Computed values

CsCl-type CoSi, (111)-layered antiferromagnetic order | WC (remark: doubtful: it includes the strain energy of another functional's geometry) | E − E(FM start): 11.41 meV per Co atom